| compound | space group | method | result |
|---|---|---|---|
| KY$_2$CuBr$_8$ | No. 2 | r2SCAN+rVV10 | CBM effective mass 1.50 m₀ |
| Sr2Pd2GaAl | Ibam | r²SCAN | wavelength of the dip in reflectivity 400 nm; reflectivity at the dip 45 % |